DFT results

formula; space group; case; theory; remark; total spin magnetic moment of the cell [Bohr magnetons]; largest local spin magnetic moment μ_spin [Bohr magnetons]
AlCuTi; P3m1; neutral Cu-on-Ti antisite (CuTi), supercell of 27 atoms; DFT (PBE); doubtful; 0.002; 0.002
KNaCl2; P4/mmm; Te on the Cl site (TeCl) (next to 2 K and 4 Na), substituted fraction x = 1/16; DFT (PBE); -; 0.998; 0.443
hexagonal Na3Sb; P63/mmc; Cd substituting for Na (9-fold site), 1 in 18; DFT (PBEsol); doubtful; 0.157; 0.007
AuAgO; Cmme; Ni on the Au site (NiAu), substituted fraction x = 1/8; r2SCAN meta-GGA; -; 1; 0.866